Relaxed structures from a DFT study of NO adsorbed on Ir(111) precovered with 7.8 CO per nm²

They can include metastable forms and reference structures, such as a clean host or a free molecule. Learned potentials proposed many of the starting structures, and made any amorphous part.

A slab (C8Ir96NO9), relaxed in rev-vdW-DF2 with the first 64 atoms held:
114
Lattice="10.9144 0 0 -5.4572 9.4522 0 0 0 27.5" pbc="T T F"
Ir 1.364 0.788 6
Ir 4.093 0.788 6
Ir 6.822 0.788 6
Ir 9.55 0.788 6
Ir 0 3.151 6
Ir 2.729 3.151 6
Ir 5.457 3.151 6
Ir 8.186 3.151 6
Ir -1.364 5.514 6
Ir 1.364 5.514 6
Ir 4.093 5.514 6
Ir 6.822 5.514 6
Ir -2.729 7.877 6
Ir 0 7.877 6
Ir 2.729 7.877 6
Ir 5.457 7.877 6
Ir 0 0 8.228
Ir 2.729 0 8.228
Ir 5.457 0 8.228
Ir 8.186 0 8.228
Ir -1.364 2.363 8.228
Ir 1.364 2.363 8.228
Ir 4.093 2.363 8.228
Ir 6.822 2.363 8.228
Ir -2.729 4.726 8.228
Ir 0 4.726 8.228
Ir 2.729 4.726 8.228
Ir 5.457 4.726 8.228
Ir -4.093 7.089 8.228
Ir -1.364 7.089 8.228
Ir 1.364 7.089 8.228
Ir 4.093 7.089 8.228
Ir 0 1.575 10.456
Ir 2.729 1.575 10.456
Ir 5.457 1.575 10.456
Ir 8.186 1.575 10.456
Ir -1.364 3.938 10.456
Ir 1.364 3.938 10.456
Ir 4.093 3.938 10.456
Ir 6.822 3.938 10.456
Ir -2.729 6.301 10.456
Ir 0 6.301 10.456
Ir 2.729 6.301 10.456
Ir 5.457 6.301 10.456
Ir -4.093 8.665 10.456
Ir -1.364 8.665 10.456
Ir 1.364 8.665 10.456
Ir 4.093 8.665 10.456
Ir 1.364 0.788 12.684
Ir 4.093 0.788 12.684
Ir 6.822 0.788 12.684
Ir 9.55 0.788 12.684
Ir 0 3.151 12.684
Ir 2.729 3.151 12.684
Ir 5.457 3.151 12.684
Ir 8.186 3.151 12.684
Ir -1.364 5.514 12.684
Ir 1.364 5.514 12.684
Ir 4.093 5.514 12.684
Ir 6.822 5.514 12.684
Ir -2.729 7.877 12.684
Ir 0 7.877 12.684
Ir 2.729 7.877 12.684
Ir 5.457 7.877 12.684
Ir 5.45 0.01 14.911
Ir 8.184 0.013 14.895
Ir -1.358 2.355 14.881
Ir 1.381 2.363 14.897
Ir 4.093 2.353 14.928
Ir 6.823 2.356 14.921
Ir 0.007 4.726 14.883
Ir 2.727 4.723 14.942
Ir 5.452 4.716 14.865
Ir 8.178 4.728 14.887
Ir -4.071 7.088 14.927
Ir -1.37 7.093 14.903
Ir 1.369 7.086 14.886
Ir 4.094 7.076 14.886
Ir -5.435 9.445 14.883
Ir -2.718 9.441 14.961
Ir 0.005 1.569 17.029
Ir -1.365 3.916 17.03
Ir 0.016 6.294 17.037
Ir 1.395 8.659 17.04
Ir 4.102 8.654 17.034
Ir 4.102 3.942 17.104
Ir 6.85 3.935 17.091
Ir 5.454 6.303 17.09
Ir 2.721 1.588 17.255
Ir 5.5 1.558 17.266
Ir 8.254 1.557 17.299
Ir 1.326 3.953 17.281
Ir -2.679 6.254 17.279
Ir 2.714 6.343 17.291
Ir -4.132 8.65 17.283
Ir -1.313 8.631 17.273
N 5.456 4.738 18.45
C 8.595 1.539 19.118
C 2.659 1.635 19.104
C 5.633 1.683 19.107
C 0.987 4.048 19.099
C -2.596 5.919 19.099
C 2.775 6.561 19.126
C -4.423 8.525 19.11
C -1.097 8.468 19.103
O 5.452 4.758 19.665
O 8.844 1.527 20.246
O 0.755 4.137 20.228
O -2.54 5.683 20.228
O -4.605 8.429 20.247
O -0.961 8.361 20.246
O 2.622 1.649 20.258
O 5.728 1.776 20.253
O 2.817 6.709 20.27

A slab (C8Ir96NO9), relaxed in rev-vdW-DF2 with the first 64 atoms held:
114
Lattice="10.9144 0 0 -5.4572 9.4522 0 0 0 27.5" pbc="T T F"
Ir 1.364 0.788 6
Ir 4.093 0.788 6
Ir 6.822 0.788 6
Ir 9.55 0.788 6
Ir 0 3.151 6
Ir 2.729 3.151 6
Ir 5.457 3.151 6
Ir 8.186 3.151 6
Ir -1.364 5.514 6
Ir 1.364 5.514 6
Ir 4.093 5.514 6
Ir 6.822 5.514 6
Ir -2.729 7.877 6
Ir 0 7.877 6
Ir 2.729 7.877 6
Ir 5.457 7.877 6
Ir 0 0 8.228
Ir 2.729 0 8.228
Ir 5.457 0 8.228
Ir 8.186 0 8.228
Ir -1.364 2.363 8.228
Ir 1.364 2.363 8.228
Ir 4.093 2.363 8.228
Ir 6.822 2.363 8.228
Ir -2.729 4.726 8.228
Ir 0 4.726 8.228
Ir 2.729 4.726 8.228
Ir 5.457 4.726 8.228
Ir -4.093 7.089 8.228
Ir -1.364 7.089 8.228
Ir 1.364 7.089 8.228
Ir 4.093 7.089 8.228
Ir 0 1.575 10.456
Ir 2.729 1.575 10.456
Ir 5.457 1.575 10.456
Ir 8.186 1.575 10.456
Ir -1.364 3.938 10.456
Ir 1.364 3.938 10.456
Ir 4.093 3.938 10.456
Ir 6.822 3.938 10.456
Ir -2.729 6.301 10.456
Ir 0 6.301 10.456
Ir 2.729 6.301 10.456
Ir 5.457 6.301 10.456
Ir -4.093 8.665 10.456
Ir -1.364 8.665 10.456
Ir 1.364 8.665 10.456
Ir 4.093 8.665 10.456
Ir 1.364 0.788 12.684
Ir 4.093 0.788 12.684
Ir 6.822 0.788 12.684
Ir 9.55 0.788 12.684
Ir 0 3.151 12.684
Ir 2.729 3.151 12.684
Ir 5.457 3.151 12.684
Ir 8.186 3.151 12.684
Ir -1.364 5.514 12.684
Ir 1.364 5.514 12.684
Ir 4.093 5.514 12.684
Ir 6.822 5.514 12.684
Ir -2.729 7.877 12.684
Ir 0 7.877 12.684
Ir 2.729 7.877 12.684
Ir 5.457 7.877 12.684
Ir 5.465 0.004 14.948
Ir 8.175 0.011 14.912
Ir 4.098 2.346 14.93
Ir 6.821 2.346 14.925
Ir -1.36 2.354 14.883
Ir 1.381 2.366 14.903
Ir 0.004 4.728 14.885
Ir 2.726 4.707 14.896
Ir 5.46 4.716 14.865
Ir 8.181 4.727 14.887
Ir -4.069 7.087 14.931
Ir -1.373 7.102 14.906
Ir 1.359 7.103 14.879
Ir 4.095 7.087 14.87
Ir -5.441 9.451 14.882
Ir -2.723 9.446 14.953
Ir 0.008 1.577 17.031
Ir -1.348 3.92 17.031
Ir 0.026 6.289 17.03
Ir 2.733 6.304 17.017
Ir 4.121 8.634 17.038
Ir 6.845 3.94 17.089
Ir 4.095 3.955 17.104
Ir 5.434 6.31 17.111
Ir 2.714 1.597 17.259
Ir 5.49 1.573 17.27
Ir 8.26 1.584 17.281
Ir 1.348 3.976 17.296
Ir -2.675 6.249 17.282
Ir -4.134 8.649 17.288
Ir -1.337 8.634 17.252
Ir 1.43 8.612 17.291
N 5.449 4.744 18.455
C 2.602 1.684 19.104
C 5.597 1.708 19.111
C 8.611 1.711 19.096
C 1.172 4.266 19.114
C -2.592 5.892 19.098
C 1.693 8.366 19.107
C -4.454 8.536 19.11
C -1.307 8.53 19.098
O 5.442 4.759 19.669
O 8.86 1.794 20.222
O 1.046 4.484 20.242
O -2.535 5.638 20.223
O 1.88 8.208 20.236
O -4.657 8.449 20.244
O 2.524 1.733 20.256
O 5.681 1.789 20.26
O -1.289 8.469 20.252

A slab (C8Ir96NO9), relaxed in rev-vdW-DF2 with the first 64 atoms held:
114
Lattice="10.9144 0 0 -5.4572 9.4522 0 0 0 27.5" pbc="T T F"
Ir 1.364 0.788 6
Ir 4.093 0.788 6
Ir 6.822 0.788 6
Ir 9.55 0.788 6
Ir 0 3.151 6
Ir 2.729 3.151 6
Ir 5.457 3.151 6
Ir 8.186 3.151 6
Ir -1.364 5.514 6
Ir 1.364 5.514 6
Ir 4.093 5.514 6
Ir 6.822 5.514 6
Ir -2.729 7.877 6
Ir 0 7.877 6
Ir 2.729 7.877 6
Ir 5.457 7.877 6
Ir 0 0 8.228
Ir 2.729 0 8.228
Ir 5.457 0 8.228
Ir 8.186 0 8.228
Ir -1.364 2.363 8.228
Ir 1.364 2.363 8.228
Ir 4.093 2.363 8.228
Ir 6.822 2.363 8.228
Ir -2.729 4.726 8.228
Ir 0 4.726 8.228
Ir 2.729 4.726 8.228
Ir 5.457 4.726 8.228
Ir -4.093 7.089 8.228
Ir -1.364 7.089 8.228
Ir 1.364 7.089 8.228
Ir 4.093 7.089 8.228
Ir 0 1.575 10.456
Ir 2.729 1.575 10.456
Ir 5.457 1.575 10.456
Ir 8.186 1.575 10.456
Ir -1.364 3.938 10.456
Ir 1.364 3.938 10.456
Ir 4.093 3.938 10.456
Ir 6.822 3.938 10.456
Ir -2.729 6.301 10.456
Ir 0 6.301 10.456
Ir 2.729 6.301 10.456
Ir 5.457 6.301 10.456
Ir -4.093 8.665 10.456
Ir -1.364 8.665 10.456
Ir 1.364 8.665 10.456
Ir 4.093 8.665 10.456
Ir 1.364 0.788 12.684
Ir 4.093 0.788 12.684
Ir 6.822 0.788 12.684
Ir 9.55 0.788 12.684
Ir 0 3.151 12.684
Ir 2.729 3.151 12.684
Ir 5.457 3.151 12.684
Ir 8.186 3.151 12.684
Ir -1.364 5.514 12.684
Ir 1.364 5.514 12.684
Ir 4.093 5.514 12.684
Ir 6.822 5.514 12.684
Ir -2.729 7.877 12.684
Ir 0 7.877 12.684
Ir 2.729 7.877 12.684
Ir 5.457 7.877 12.684
Ir 0.018 0.005 14.898
Ir 2.717 0.001 14.906
Ir -1.34 2.36 14.883
Ir 4.082 2.368 14.902
Ir 6.816 2.377 14.887
Ir -2.723 4.717 14.879
Ir 0.023 4.73 14.903
Ir 2.726 4.725 14.948
Ir 5.457 4.711 14.907
Ir -1.349 7.092 14.878
Ir 4.078 7.069 14.906
Ir 6.819 7.091 14.874
Ir -0.001 9.449 14.88
Ir 2.728 9.44 14.883
Ir 1.375 2.349 14.954
Ir 1.375 7.075 14.984
Ir 5.478 1.578 17.028
Ir 8.194 1.574 17.023
Ir -1.363 3.932 17.024
Ir -2.732 6.291 17.02
Ir 5.497 6.296 17.03
Ir -1.363 8.656 17.034
Ir 4.105 8.672 17.026
Ir 1.342 3.927 17.238
Ir 4.154 3.928 17.248
Ir 2.768 1.532 17.265
Ir -0.052 1.555 17.302
Ir 6.891 3.929 17.308
Ir -0.067 6.317 17.284
Ir 2.758 6.343 17.349
Ir -4.091 8.601 17.287
Ir 1.358 8.733 17.274
C 2.96 1.307 19.091
C -0.378 1.423 19.116
C 1.256 3.91 19.085
C 4.311 3.947 19.089
C 7.26 3.924 19.118
C -0.404 6.408 19.102
N 2.877 6.489 19.111
C -4.151 8.229 19.097
C 1.311 9.094 19.09
O 3.075 1.151 20.232
O -0.595 1.321 20.248
O 1.218 3.907 20.241
O 7.53 3.92 20.242
O 4.406 3.984 20.241
O -0.615 6.496 20.236
O -4.2 7.968 20.223
O 1.278 9.32 20.224
O 2.917 6.672 20.257

A slab (C8Ir96NO9), relaxed in rev-vdW-DF2 with the first 64 atoms held:
114
Lattice="10.9144 0 0 -5.4572 9.4522 0 0 0 27.5" pbc="T T F"
Ir 1.364 0.788 6
Ir 4.093 0.788 6
Ir 6.822 0.788 6
Ir 9.55 0.788 6
Ir 0 3.151 6
Ir 2.729 3.151 6
Ir 5.457 3.151 6
Ir 8.186 3.151 6
Ir -1.364 5.514 6
Ir 1.364 5.514 6
Ir 4.093 5.514 6
Ir 6.822 5.514 6
Ir -2.729 7.877 6
Ir 0 7.877 6
Ir 2.729 7.877 6
Ir 5.457 7.877 6
Ir 0 0 8.228
Ir 2.729 0 8.228
Ir 5.457 0 8.228
Ir 8.186 0 8.228
Ir -1.364 2.363 8.228
Ir 1.364 2.363 8.228
Ir 4.093 2.363 8.228
Ir 6.822 2.363 8.228
Ir -2.729 4.726 8.228
Ir 0 4.726 8.228
Ir 2.729 4.726 8.228
Ir 5.457 4.726 8.228
Ir -4.093 7.089 8.228
Ir -1.364 7.089 8.228
Ir 1.364 7.089 8.228
Ir 4.093 7.089 8.228
Ir 0 1.575 10.456
Ir 2.729 1.575 10.456
Ir 5.457 1.575 10.456
Ir 8.186 1.575 10.456
Ir -1.364 3.938 10.456
Ir 1.364 3.938 10.456
Ir 4.093 3.938 10.456
Ir 6.822 3.938 10.456
Ir -2.729 6.301 10.456
Ir 0 6.301 10.456
Ir 2.729 6.301 10.456
Ir 5.457 6.301 10.456
Ir -4.093 8.665 10.456
Ir -1.364 8.665 10.456
Ir 1.364 8.665 10.456
Ir 4.093 8.665 10.456
Ir 1.364 0.788 12.684
Ir 4.093 0.788 12.684
Ir 6.822 0.788 12.684
Ir 9.55 0.788 12.684
Ir 0 3.151 12.684
Ir 2.729 3.151 12.684
Ir 5.457 3.151 12.684
Ir 8.186 3.151 12.684
Ir -1.364 5.514 12.684
Ir 1.364 5.514 12.684
Ir 4.093 5.514 12.684
Ir 6.822 5.514 12.684
Ir -2.729 7.877 12.684
Ir 0 7.877 12.684
Ir 2.729 7.877 12.684
Ir 5.457 7.877 12.684
Ir 2.727 -0.001 14.88
Ir 5.466 0.005 14.88
Ir -1.353 2.355 14.864
Ir 1.384 2.372 14.902
Ir 4.074 2.369 14.909
Ir 6.822 2.365 14.874
Ir -2.733 4.736 14.895
Ir 0.003 4.715 14.91
Ir 5.443 4.739 14.902
Ir -1.357 7.072 14.886
Ir 1.38 7.093 14.914
Ir 4.083 7.09 14.948
Ir 6.818 7.072 14.907
Ir 5.453 9.433 14.885
Ir 2.733 4.718 14.951
Ir 2.727 9.444 14.951
Ir 0.044 1.545 17.015
Ir 5.467 1.57 17.039
Ir 6.8 3.941 17.019
Ir -0.011 6.298 17.038
Ir -4.072 8.664 17.029
Ir -1.358 8.654 17.021
Ir 8.18 1.622 17.152
Ir -1.376 3.918 17.159
Ir 2.702 6.307 17.246
Ir 2.741 1.509 17.298
Ir 1.324 3.921 17.283
Ir 4.124 3.902 17.268
Ir -2.68 6.314 17.297
Ir 5.493 6.312 17.27
Ir 1.316 8.701 17.296
Ir 4.121 8.711 17.278
N 8.768 2.815 18.649
C 2.69 1.141 19.109
C 4.314 3.701 19.097
C 1.045 3.805 19.108
C -2.324 6.317 19.113
C 2.608 6.333 19.095
C 5.64 6.368 19.11
C 1.028 8.9 19.114
C 4.224 9.039 19.098
O 8.756 2.831 19.842
O 2.649 0.879 20.235
O 4.429 3.56 20.239
O 0.849 3.712 20.244
O -2.063 6.311 20.238
O 2.556 6.353 20.249
O 0.838 9.054 20.244
O 4.278 9.279 20.228
O 5.732 6.425 20.26

A slab (C8Ir96NO9), relaxed in rev-vdW-DF2 with the first 64 atoms held:
114
Lattice="10.9144 0 0 -5.4572 9.4522 0 0 0 27.5" pbc="T T F"
Ir 1.364 0.788 6
Ir 4.093 0.788 6
Ir 6.822 0.788 6
Ir 9.55 0.788 6
Ir 0 3.151 6
Ir 2.729 3.151 6
Ir 5.457 3.151 6
Ir 8.186 3.151 6
Ir -1.364 5.514 6
Ir 1.364 5.514 6
Ir 4.093 5.514 6
Ir 6.822 5.514 6
Ir -2.729 7.877 6
Ir 0 7.877 6
Ir 2.729 7.877 6
Ir 5.457 7.877 6
Ir 0 0 8.228
Ir 2.729 0 8.228
Ir 5.457 0 8.228
Ir 8.186 0 8.228
Ir -1.364 2.363 8.228
Ir 1.364 2.363 8.228
Ir 4.093 2.363 8.228
Ir 6.822 2.363 8.228
Ir -2.729 4.726 8.228
Ir 0 4.726 8.228
Ir 2.729 4.726 8.228
Ir 5.457 4.726 8.228
Ir -4.093 7.089 8.228
Ir -1.364 7.089 8.228
Ir 1.364 7.089 8.228
Ir 4.093 7.089 8.228
Ir 0 1.575 10.456
Ir 2.729 1.575 10.456
Ir 5.457 1.575 10.456
Ir 8.186 1.575 10.456
Ir -1.364 3.938 10.456
Ir 1.364 3.938 10.456
Ir 4.093 3.938 10.456
Ir 6.822 3.938 10.456
Ir -2.729 6.301 10.456
Ir 0 6.301 10.456
Ir 2.729 6.301 10.456
Ir 5.457 6.301 10.456
Ir -4.093 8.665 10.456
Ir -1.364 8.665 10.456
Ir 1.364 8.665 10.456
Ir 4.093 8.665 10.456
Ir 1.364 0.788 12.684
Ir 4.093 0.788 12.684
Ir 6.822 0.788 12.684
Ir 9.55 0.788 12.684
Ir 0 3.151 12.684
Ir 2.729 3.151 12.684
Ir 5.457 3.151 12.684
Ir 8.186 3.151 12.684
Ir -1.364 5.514 12.684
Ir 1.364 5.514 12.684
Ir 4.093 5.514 12.684
Ir 6.822 5.514 12.684
Ir -2.729 7.877 12.684
Ir 0 7.877 12.684
Ir 2.729 7.877 12.684
Ir 5.457 7.877 12.684
Ir 5.457 0.013 14.912
Ir 6.825 2.347 14.923
Ir 1.377 2.364 14.897
Ir 4.092 2.362 14.925
Ir 9.551 2.353 14.884
Ir 0.014 4.726 14.884
Ir 2.73 4.714 14.934
Ir 5.455 4.718 14.863
Ir 8.181 4.73 14.884
Ir -4.081 7.081 14.919
Ir -1.366 7.097 14.899
Ir 1.377 7.084 14.9
Ir 4.086 7.082 14.891
Ir 2.709 9.448 14.93
Ir 5.461 9.442 14.886
Ir -2.734 9.45 14.923
Ir 0.004 1.565 17.027
Ir -1.367 3.929 17.031
Ir 0.003 6.296 17.038
Ir 4.116 3.938 17.097
Ir 6.868 3.941 17.09
Ir 5.469 6.305 17.092
Ir -1.357 8.649 17.054
Ir 4.115 8.653 17.05
Ir 2.721 1.569 17.265
Ir 5.467 1.564 17.267
Ir 8.251 1.574 17.287
Ir 1.321 3.94 17.278
Ir -2.654 6.289 17.297
Ir 2.743 6.303 17.26
Ir -4.114 8.649 17.278
Ir 1.359 8.64 17.274
N 5.527 4.739 18.447
C 2.645 1.553 19.112
C 8.564 1.641 19.111
C 5.524 1.738 19.107
C 0.963 3.995 19.095
C -2.458 6.154 19.13
C 2.951 6.271 19.1
C -4.426 8.511 19.1
C 1.136 8.498 19.104
O 5.576 4.76 19.662
O 8.782 1.678 20.245
O 0.714 4.048 20.223
O 3.101 6.236 20.243
O -4.639 8.404 20.23
O 0.978 8.404 20.245
O 2.585 1.538 20.266
O 5.58 1.869 20.253
O -2.313 6.065 20.273

A slab (C8Ir96O8), relaxed in rev-vdW-DF2 with the first 64 atoms held:
112
Lattice="10.9144 0 0 -5.4572 9.4522 0 0 0 27.5" pbc="T T F"
Ir 1.364 0.788 6
Ir 4.093 0.788 6
Ir 6.822 0.788 6
Ir 9.55 0.788 6
Ir 0 3.151 6
Ir 2.729 3.151 6
Ir 5.457 3.151 6
Ir 8.186 3.151 6
Ir -1.364 5.514 6
Ir 1.364 5.514 6
Ir 4.093 5.514 6
Ir 6.822 5.514 6
Ir -2.729 7.877 6
Ir 0 7.877 6
Ir 2.729 7.877 6
Ir 5.457 7.877 6
Ir 0 0 8.228
Ir 2.729 0 8.228
Ir 5.457 0 8.228
Ir 8.186 0 8.228
Ir -1.364 2.363 8.228
Ir 1.364 2.363 8.228
Ir 4.093 2.363 8.228
Ir 6.822 2.363 8.228
Ir -2.729 4.726 8.228
Ir 0 4.726 8.228
Ir 2.729 4.726 8.228
Ir 5.457 4.726 8.228
Ir -4.093 7.089 8.228
Ir -1.364 7.089 8.228
Ir 1.364 7.089 8.228
Ir 4.093 7.089 8.228
Ir 0 1.575 10.456
Ir 2.729 1.575 10.456
Ir 5.457 1.575 10.456
Ir 8.186 1.575 10.456
Ir -1.364 3.938 10.456
Ir 1.364 3.938 10.456
Ir 4.093 3.938 10.456
Ir 6.822 3.938 10.456
Ir -2.729 6.301 10.456
Ir 0 6.301 10.456
Ir 2.729 6.301 10.456
Ir 5.457 6.301 10.456
Ir -4.093 8.665 10.456
Ir -1.364 8.665 10.456
Ir 1.364 8.665 10.456
Ir 4.093 8.665 10.456
Ir 1.364 0.788 12.684
Ir 4.093 0.788 12.684
Ir 6.822 0.788 12.684
Ir 9.55 0.788 12.684
Ir 0 3.151 12.684
Ir 2.729 3.151 12.684
Ir 5.457 3.151 12.684
Ir 8.186 3.151 12.684
Ir -1.364 5.514 12.684
Ir 1.364 5.514 12.684
Ir 4.093 5.514 12.684
Ir 6.822 5.514 12.684
Ir -2.729 7.877 12.684
Ir 0 7.877 12.684
Ir 2.729 7.877 12.684
Ir 5.457 7.877 12.684
Ir 5.45 0.013 14.922
Ir 8.179 0.011 14.895
Ir 4.082 2.348 14.913
Ir 6.828 2.346 14.906
Ir -1.357 2.354 14.888
Ir 1.378 2.361 14.902
Ir -2.725 4.729 14.882
Ir 0.008 4.731 14.883
Ir 2.717 4.72 14.93
Ir 5.453 4.714 14.883
Ir -4.069 7.099 14.91
Ir -1.373 7.092 14.912
Ir 1.37 7.087 14.895
Ir 4.094 7.084 14.886
Ir -5.434 9.448 14.888
Ir -2.714 9.438 14.962
Ir 0.001 1.57 17.03
Ir -1.366 3.926 17.028
Ir 6.822 3.946 17.035
Ir 0.018 6.295 17.042
Ir 5.461 6.267 17.038
Ir 1.396 8.654 17.047
Ir 4.091 8.655 17.032
Ir 4.126 3.954 17.058
Ir 2.72 1.588 17.256
Ir 5.492 1.603 17.277
Ir 8.243 1.564 17.294
Ir 1.332 3.958 17.283
Ir -2.723 6.237 17.292
Ir 2.762 6.316 17.297
Ir -4.141 8.644 17.286
Ir -1.316 8.632 17.268
C 8.565 1.538 19.114
C 2.642 1.63 19.102
C 5.598 1.848 19.106
C 0.984 4.063 19.097
C -2.735 5.904 19.111
C 2.9 6.483 19.131
C -4.447 8.54 19.109
C -1.091 8.48 19.099
O 8.8 1.52 20.246
O 5.674 2.022 20.246
O 0.747 4.155 20.225
O -2.746 5.673 20.243
O -0.949 8.384 20.242
O -4.647 8.46 20.245
O 2.589 1.64 20.257
O 2.999 6.59 20.277
